DFT results

CdSeO4 [F-43m, #216], at 1.5 GPa by r2SCAN+rVV10 -> average electron effective mass 0.38 m₀
ZnCdSSe [R3m, #160] by DFT-PBE -> E_form -0.69 eV atom⁻¹
TiSi2GeO8 [P-1, #2] by PBE0 -> computed band gap 4.27 eV
ordered TiS0.5Se1.5, isolated sheet, +1.5% uniaxial strain in its plane, at right angles to a shortest lattice vector by PET-OMAD-S (machine-learned potential) -> ΔE vs. the undeformed cell 1.350 meV/atom, σ_2D (uniaxial, tensile positive) 0.843 N/m
NbTaCN [P-6, #174], +2% uniaxial strain along [0001], other dimensions held by PET-OMat-S (machine-learned potential) -> ΔE vs. the undeformed cell 8.339 meV/atom, uniaxial stress σ (positive in tension) 11.05 GPa
Al2Hf4CN [P-3m1, #164] by PET-MAD-S 1.6 (machine-learned potential) -> lowest ω_opt(Γ) (< 0 if imaginary) 57.65 cm^-1
ordered Si0.5Sn0.5 [Pmma, #51], -3.6% biaxial strain in the (100) plane by PET-MAD-S 1.6 (machine-learned potential) -> ΔE vs. the undeformed cell 25.59 meV/atom, avg. in-plane stress (+ = tension) -4.324 GPa
LaAsIn2O6 [P-3m1] by DFT-PBEsol -> E_form -1.83 eV atom⁻¹
TaPtS4 [P2/m], at 6 GPa by rVV10 -> average DOS within approximately ±0.2 eV of the Fermi level 0.590 states/eV per atom
KBr2Cl [P4/mmm, #123] by HSE06@PBE -> computed band gap 2.76 eV
SnTiBa2O6 [P4/mmm, #123] by PET-OMat-S (machine-learned potential) -> volume 13.9 Å^3/atom
ZrSiO4 [P2/c, #13], at 8 GPa by SCAN -> average electron effective mass 1.57 m₀